Simulation summary

## Ti on Si's site with added H near the interface of nitrided SiO2 on the polar faces of 4H-SiC, 3.1 Å into the 4H-SiC from interface 1, the Si face, (0001), of 4H-SiC against nitrided SiO2
HSE06 results
remark: one site in one model; shallow levels aren't counted; its depth differs with its charge
trap charge state in equilibrium with E<sub>F</sub> at E<sub>v</sub> of 4H-SiC: 1 e
thermodynamically stable charge state with the Fermi level at the 4H-SiC CBM: -2 e